Simulation summary

compound & space group & system & functional & remark & result \\
\hline
Ti2HfGe2 & P4/mbm & (101) surface, 12.2 Å slab & r²SCAN & - & surface energy γ 2.17 J/m² \\
Ca3V2O8 (calcium orthovanadate) & C2/m & - & r²SCAN & - & conduction-band effective mass 2.12 m0 \\
ZnRh5Mo4 & P4/mmm & - & r²SCAN & - & calculated energy gap 0.00 eV \\
ZnCuCsSe2 & Cmme & S(Se) defect, x_S = 6.25% & HSE & - & lattice parameter a 6.311 angstrom; unit-cell edge length b 14.29 angstrom; lattice parameter c 6.273 angstrom; average nearest-neighbor distance at the 3-coordinate dopant site 2.311 angstrom; relative change in volume per atom -0.615 % \\
Fe5Ti4Zr & P4/mmm & - & MACE-MPA-0 (machine-learned potential) & - & B_0 172 GPa \\
BiIrSe & P213 & - & mTASK & - & calculated smallest direct gap 1.483 eV \\
Sc8C3O & R-3m & W(Sc) defect (next to 3 C), on 1 of 16 sublattice sites & r²SCAN & - & density of states within about 0.4 eV of the Fermi energy 0.596 states/eV per atom \\
LT-PtTiGe & - & Rh(Ge) defect, on 1 of 8 sublattice sites & B1WC & doubtful & net magnetic moment of the simulation cell (spin only) 0.250 Bohr magnetons; maximum atom-resolved spin moment 0.178 Bohr magnetons \\
Ni5SiAs & P4/mmm & Ge(As) defect, on 1 of 4 sublattice sites & vdW-DF3-opt2 & - & density of states within about 0.4 eV of the Fermi energy 0.477 states/eV per atom \\
Pd6InSb & P4/mmm & neutral Sb vacancy, 32-atom cell, from the pure elements & rev-vdW-DF2 & doubtful: it includes the strain energy of another functional's geometry & defect formation energy 3.04 eV \\
Co4NiAl5 & P4/mmm & - & GGA-PBEsol & - & lattice parameter a 2.811 angstrom; lattice parameter c 14.37 angstrom; calculated density 6.279 g/cm^3; avg. NN distance r_NN 2.449 angstrom; shortest interatomic distance 2.443 angstrom \\
L12 Ni3Ge & - & Mo(Ge) defect, on 1 of 8 sublattice sites & DFT-LDA & - & density of states within about 0.4 eV of the Fermi energy 0.622 states/eV per atom \\
CrW4Ta3 & P4/mmm & (110) surface, 11.1 Å slab & HSE & doubtful: it includes the strain energy of another functional's geometry & surface energy γ 3.24 J/m² \\
Mo3S2Se3Te & Cm & - & HISS & - & calculated energy gap 1.36 eV \\
CdIn2O4 & I41/amd & Ru substituting for In, 1 in 8 & HSE & doubtful: the cell isn't fully relaxed & calculated maximum gap around the Fermi energy 0.895 eV; calculated energy gap between occupied and unoccupied states 0.895 eV; net magnetic moment of the simulation cell (spin only) 1 Bohr magnetons; maximum atom-resolved spin moment 0.775 Bohr magnetons \\
In2AgNaTe4 & I-4 & Pb(Ag) defect, on 1 of 4 sublattice sites & HSE & doubtful: it includes the strain energy of another functional's geometry & substitution energy 1.18 eV \\
Ni2ZnSe4 & I41/amd & In(Zn) defect, on 1 of 4 sublattice sites & r²SCAN & - & substitution energy 0.31 eV \\
SnSr4SiO8 & F222 & - & r²SCAN & - & average distance between Sn and its 4 nearest neighbours 1.949 angstrom \\
Ba4As2ClI & P2/m & neutral As interstitial, 32-atom cell & HSE & doubtful & calculated maximum gap around the Fermi energy 0.839 eV \\
GaZn3Ca & I4mm & - & r2SCAN+SOC & - & density of states within about 0.4 eV of the Fermi energy 0.377 states/eV per atom \\
CsYCdBr6 & P312 & - & optB88-vdW & - & conduction-band effective mass 0.61 m0 \\
Ag7Au4Sb & C2/m & - & r2SCAN+D3(BJ) & - & formation energy -0.03 eV/atom \\
Rh4La2MgSi3 & P-4m2 & V(Si)⁰ defect (5-fold site), 30 atoms per supercell & GGA-PBEsol & - & density of states within about 0.4 eV of the Fermi energy 0.554 states/eV per atom \\
α-SnO & P4/nmm & Ag substituting for Sn, 1 in 16 & r2SCAN+rVV10 & - & substitution energy 1.84 eV \\
Zn3SeTe2 & Cc & - & Stillinger-Weber (force field) & - & VRH shear modulus G 28.36 GPa; VRH Young's modulus 74.87 GPa; polycrystalline Poisson's ratio ν (Hill average) 0.320; longitudinal wave velocity of the polycrystalline aggregate 4.393 km s⁻¹; speed of sound (shear waves, polycrystal) 2.260 km s⁻¹; elastic-constant Debye temperature T_D 252.9 K \\
Mo4Nb & Fmmm & (010) surface, 6.7 Å slab & GGA-PBEsol & - & density of states within about 0.2 eV of the Fermi energy 0.969 states/eV per atom \\
Rh4TiZr3 & P4/mmm & Na(Zr) defect (12-fold site), on 1 of 12 sublattice sites & HSE & - & substitution energy 1.57 eV \\
In3Rh2Ir & - & (010)-oriented film, ~13 Å slab cut parallel to {110} of the cubic parent structure, with Ga occupying the outermost In sites & HISS+SOC & - & electron work function 4.73 eV \\
Hf5Si3 & P63/mcm & Fe substituting for Si, 16.7% Fe & PBEsol+DMFT & - & largest local d moment surviving at long times in the paramagnet 0.938 Bohr magnetons; largest instantaneous d-electron local moment 2.025 Bohr magnetons \\
rutile molybdenum dioxide & - & (101) surface, 5.2 Å slab & r²SCAN & - & density of states within about 0.2 eV of the Fermi energy 0.285 states/eV per atom \\
SnMnNa2Se4 & P-4 & Na(Mn)⁰ defect, 32 atoms per supercell & DFT-LDA & - & calculated maximum gap around the Fermi energy 0.594 eV; calculated energy gap between occupied and unoccupied states 0.155 eV \\
PdEuKO3 & C2/m & - & HSE & - & calculated maximum gap around the Fermi energy 2.161 eV; calculated energy gap between occupied and unoccupied states 2.161 eV; maximum atom-resolved spin moment 5.973 Bohr magnetons \\